When BiPd3 in Pmmn (using the Pd3Sn cell parameters) is calculated with DFT (r2SCAN) (remark: without LO-TO splitting), the top zone-centre optical mode is 203 1/cm. We ran DFT (PBEsol) on AlAsO4 in I41/amd (remark: without LO-TO splitting) and found that its top zone-centre optical mode is 915 1/cm. When CdO6TeTi in P312 is calculated with mTASK, the theoretical direct band gap is 3.917 eV. When CN3Ti4 in Amm2 is calculated with SevenNet-l3i5 (machine-learned potential) (remark: without LO-TO splitting), the top zone-centre optical mode is 672 1/cm. When ordered ZrTa0.5Nb0.5O4F in P2 (+2.25% (001) biaxial strain) is calculated with OFR2, the average volume per atom is 13.6 Å3/atom. We ran hybrid DFT (HSE06) on BaBrPtSr in P21/m (using the BaSrPtI cell parameters) and found that its min. optical phonon freq. at Γ (imag. as negative) is 22.92 1/cm. When Ag3Al in P-6m2 is calculated with rSCAN, the electronic density of states near the Fermi level (within about 0.2 eV) is 0.207 states/eV per atom and the average Fermi velocity is 10.91 10⁵ m/s. We ran hybrid DFT (HSE06) on ZrAl3-type InPd3 and found that its average volume per atom is 16.0 Å3/atom. When Si3Ge2Sn in P3m1 is calculated with DFT (PBEsol), the ΔEf is 0.09 eV/atom. We ran MACE-MPA-0 (machine-learned potential) on Ag2S5Sr2Th in C2/m and found that its bulk modulus K is 39 GPa. When L12 Rh3V (+2.4% strain along [001], no Poisson relaxation) is calculated with SCAN, the theoretical Eg is 0.00 eV. We ran PET-OMat-S (machine-learned potential) on ordered BeCd2Se0.5Te2.5 in P3m1 and found that its ΔEf is -0.40 eV/atom. When CsKRb2Mg4Sb4 in I4mm is calculated with DFT (LDA), the theoretical Eg is 1.06 eV. We ran DFT (PBEsol) on BaFSe2Y in P4/mmm and found that its orientationally averaged effective hole mass (harmonic average) is 0.421 m_e, its VRH shear modulus G is 33.04 GPa, its VRH-averaged elastic modulus E is 83.83 GPa, its elastic constant C11 is 128.5 GPa and its elastic constant C12 is 29.73 GPa. When Sc3In2AgSe8 in R3m is calculated with hybrid DFT (HSE06), the ΔEf is -1.30 eV/atom. We ran DFT (r2SCAN) on AsBaBiMg2 in P3m1 and found that its electron effective mass m* is 0.37 m_e. When Pb2CuAuO4 in P4/mmm (on the lattice of Ba2CuAuO4) is calculated with DFT (r2SCAN), the electronic density of states near the Fermi level (within about 0.2 eV) is 0.502 states/eV per atom. When BaP4Pd2 in I4/mmm (using the BaNi2P4 cell parameters) is calculated with DFT (r2SCAN), the bulk resistivity at room temperature is 32.7 μΩ·cm. We ran rVV10 on Br6Li2Mo in R-3 and found that its elastic constant C13 is 10.02 GPa, its elastic constant C33 is 32.64 GPa, its elastic constant C44 is 7.30 GPa, its largest on-site spin moment is 1.673 μ_B and its Poisson's ratio from the Hill-averaged bulk and shear moduli is 0.280. When AsAuSn in P3m1 is calculated with rMS-RPBEl, the electronic density of states near the Fermi level (within about 0.2 eV) is 0.447 states/eV per atom. When TiSTe in P-3m1 (-4.5% biaxial strain in the (0001) plane) is calculated with rVV10, the electronic density of states near the Fermi level (within about 0.2 eV) is 0.555 states/eV per atom, the strain-induced change in total energy is 36.83 meV per atom and the direction-averaged in-plane stress σip (positive for tension) is -5.763 GPa. We ran DFT (PBEsol) on Sc2ZnZr in P4/mmm and found that its bulk resistivity at room temperature is 68.9 μΩ·cm. We ran DFT (r2SCAN) on Cd5SSe3Te in R3m (+1.2% uniaxial strain along [11-20]) (remark: without LO-TO splitting) and found that its top zone-centre optical mode is 274 1/cm. When Al2S2Se2Sr in Cccm is calculated with DFT (r2SCAN), the orientationally averaged effective hole mass (harmonic average) is 0.785 m_e and the maximum zone-centre vibrational frequency of the computational cell is 485.3 1/cm.